DFT results

GGA-PBEsol run on FePt (iron platinum) (space group R-3m, No. 166), (11-20) surface plane, film thickness 5.4 Å finished: computed energy band gap = 0.00 eV; vs measured: bulk FePt (P4/mmm): band gap 0 eV (metallic, no gap)